First-principles data

Crystal, Case, Functional, Remark, "O 1s BE (vs. E_vac of the adsorbate-free surface, one-point calibration to experiment) [eV]", ΔBE(O 1s) vs. the substrate peak [eV]
a-SiO2 with OH coverage of 4.1 nm⁻², "O atom (in ClHHfO; bonded to H and Hf) of the adsorbed product of the step (O)2HfCl2* + H2O → (O)2HfCl(OH)* + HCl (earlier: HfCl4 binds at O-H and loses Cl as HCl, then the grafted group loses Cl as HCl to another O-H), surface concentration Γ = 0.69 nm⁻²", PBEsol ΔSCF on r2SCAN+rVV10 geometries, "its lab check passed, but had no case like this; one small patch, and a learned potential made the glass; the surface is metastable, as it has a lower form; the product may have lower forms", 537.94, -0.22